{"compound": "SnAlPt8Ge6 (011)", "space_group": "Pm, No. 6", "system": "slab: large", "method": "RPBE", "ΔE_CO* (RPBE) [eV]": -0.72}
{"compound": "Ca2ZrO4", "space_group": "Pbam", "system": "(111) surface", "method": "RPBE", "ΔE_CO* (RPBE) [eV]": -0.41, "ΔE_H2O* (RPBE) [eV]": -0.63, "DFT-RPBE adsorption energy of CO relative to that of H2O [eV]": 0.22}
{"compound": "Rh3In5SiTe", "space_group": "Fmm2", "method": "RPBE", "remark": "−1.25 eV and −1.12 eV on other faces", "ΔE_CO* (RPBE) [eV]": -1.42}
{"compound": "Hf6Sc2N7 (100)", "space_group": "Fm-3m, No. 225", "method": "RPBE", "ΔE_CO* (RPBE) [eV]": -3.07}